Formula  Symmetry  System  Functional  Remark  Result
TiNbSi4  F222  -3.6% uniaxial strain along [010]  DFT-r2SCAN  -  longest Nb–neighbour distance in the first coordination sphere 2.729 Å; average transverse strain 0.317 %
BaTa2O6  C2/m  -  vdW-DF-C09  -  formation energy -3.23 eV per atom
AlCuRu  Imma, orthorhombic  -  MACE-MPA-0 (machine-learned potential)  -  cell volume per atom 13.0 Å³ per atom
AgPt₂Mg₄  R3̄m, rhombohedral  -1.6% (0001) biaxial strain  DFT-HSE06  -  average DOS within approximately ±0.2 eV of the Fermi level 0.280 states/eV per atom
PtSn₂VS₈  P2/m, monoclinic  -  r2SCAN+rVV10  -  average distance from the V site to its 6 nearest neighbors 2.418 Å
MnAcTeO₆  P3̄1c, trigonal  -  LAK  doubtful: the average over energy may be far from the value at the Fermi level itself, and can even change the other way  average DOS within approximately ±0.4 eV of the Fermi level 0.273 states/eV per atom
Pd₃CoTa₈  P4/mmm, tetragonal  -  DFT-PBEsol  -  theoretical density 15.66 g cm⁻³; mean nearest-neighbor separation 2.760 Å; a 2.804 Å; unit cell dimension c 24.63 Å; average distance from the Ta site to its first coordination shell 2.992 Å
BiGaAs2  R3m  on the lattice of BiSbAs2  DFT (LDA)  -  average DOS within approximately ±0.2 eV of the Fermi level 0.207 states/eV per atom; ⟨v_F⟩ 4.444 10⁵ m/s
FeBi2O6  Pnnm  -  DFT-HSE06  -  computed energy gap 0.00 eV
PtPdRb₂O₄  C2, monoclinic  ordered, space group C2  DFT-PBEsol  doubtful: it relaxed to a cell whose proportions differ from the given one's by over 8%  formation energy -0.96 eV per atom
HgSnSeTe  P63mc  -  vdW-DF  doubtful  effective mass of electrons 0.31 m_e
Sn₇Cu₄Co  Cmm2, orthorhombic  -  DFT-r2SCAN  -  theoretical density 8.062 g cm⁻³; mean nearest-neighbor separation 2.655 Å; a 5.262 Å; b-axis lattice constant 9.585 Å; unit cell dimension c 9.344 Å; average distance from the Sn site to its first coordination shell 3.069 Å